Simulation summary

Ga substituting for Zn in Fe3ZnAl4 (P4/mmm) (1 in 4) was studied in PBEsol, where its density of states within about 0.4 eV of the Fermi level equals 0.785 states/eV per atom, its net spin moment of the cell equals 0.002 μB and its largest spin moment on one atom equals 0.001 μB.